Calculations on a Cl atom (bonded to W) of intact adsorbed WCl5 on bare Cu(111) (coverage 1.14 per nm²) with r2SCAN ΔSCF on r2SCAN+rVV10 geometries (remark: not checked against measurements; may be in another magnetic state; a charge-transfer final state, so the main line may lie higher) yield a Cl 2p3/2 binding energy shift relative to Cl bonded to H in gas-phase HCl (work function of the adsorbate-free surface added) of -5.68 eV and an electronic relaxation part of the work-function-corrected chlorine 2p3/2 XPS shift vs. Cl attached to H in HCl vapour (Φ of the adsorbate-free surface added) of -5.13 eV.
Calculations on an O atom (bonded to 4 Zn at 1.93 to 2.07 Å) in a-In–Ga–Zn–O with cation ratio In:Ga:Zn = 1:3:6 (defect-free, melt-quenched sample 8) with HSE06 on r2SCAN geometries (remark: such values missed their lab check; a learned potential made the glass) yield a ¹⁷O QCC (C_Q) of 0.98 MHz.
Calculations on a single W adatom on bare CoSi2(111), ending in a Si-Co-Si trilayer with r2SCAN+rVV10 (remark: this method missed its lab check on barriers) yield a hopping diffusion barrier E_hop along the lowest-barrier direction of 2.979 eV.
With LAK ΔSCF on r2SCAN geometries, we obtain for a hydroxyl's O at interstitial H (charge -1; with two electrons trapped on metals) in a-In–Ga–Zn–O with cation ratio In:Ga:Zn = 2:1:1 (remark: a learned potential made the glass; most sites may ionize in a larger cell; some sites aren't minima in HSE06; most sites include a lasting rearrangement of the glass; most sites are probably less stable than at charge +1) a 1σ spread of the O 1s core-level binding-energy shift over 33 sites of 0.58 eV.
Calculations on the 12 O atoms (those within 4 Å of the defect) at interstitial H (charge -1; as H on metal; nearest metals In at 1.7 Å, Ga at 2.4 Å, Ga at 2.9 Å, In at 2.9 Å and In at 3.2 Å) in a-In–Ga–Zn–O with cation ratio In:Ga:Zn = 3:1:1 with r2SCAN (remark: not checked against measurements; a learned potential made the glass; usually not the lowest form at this charge; without the cell's charged background, about 0.2 eV higher per unit of positive charge) yield a site-averaged initial-state O 1s CLBE shift relative to the same sites without the defect of 0.01 eV.
Calculations on migration of Pt atoms through the bulk rhodium lattice with PBEsol (remark: the same calculation in r2SCAN missed its lab check) yield a migration barrier of the Pt_Rh–V_Rh complex of 2.05 eV.
With TASK, we obtain for a complex of one oxygen vacancy and 2 fluorine atoms near the interface of amorphous Al2O3 with the β-Ga2O3(-201) substrate (a-Al2O3 side of interface 2, d = 0.7 Å) (remark: one site in one model; one charge is only metastable; the glass itself may hold the carrier; includes a wider rearrangement of the stack; the same calculation in HSE06 missed its lab check) a (+1/0) charge-state transition level above the valence-band edge of β-Ga2O3 of 0.03 eV.
With HSE06 on r2SCAN geometries, we obtain for an O atom (bonded to 2 In and 1 Ga; 3.39 Å from the defect) at an O vacancy holding one H (charge +1; as H on metal; the missing O was bonded to 1 In and 2 Ga; nearest metals Ga at 1.8 Å, In at 2.2 Å, Ga at 2.5 Å, Ga at 3.4 Å and Ga at 3.8 Å) in a-In–Ga–Zn–O with cation ratio In:Ga:Zn = 2:3:1 (remark: such values missed their lab check; a learned potential made the glass) a ¹⁷O QCC (C_Q) of -3.52 MHz.